First-principles data

We ran r2SCAN meta-GGA on an extra C atom in amorphous Ta4N5 (in one cell, at the most stable site, with nearby atoms Ta 1.98, Ta 2.03, Ta 2.24, Ta 2.28, Ta 2.33 Å away) (remark: a learned potential made the glass) and found that its Bader charge of C is -1.68 e, its rough partial volume of C is 5.7 Å³ and its largest displacement of a host atom (one of Ta) is 0.32 Å.
When a Br atom (in Br3Ti; bonded to Ti, and to Si of the surface; one of 2 alike) of reacted TiBr4 (split into Br3Ti (on Si) and Br (on Si)) on bare Si(100), with buckled dimers (p(2×2)) (coverage 0.85 per nm²) is calculated with PBEsol ΔSCF on r2SCAN+rVV10 geometries (remark: not checked against measurements; other products may be lower), the core-level Br 3d5/2 binding-energy shift (relative to Br bonded to Ti in gaseous TiBr4) is -1.23 eV.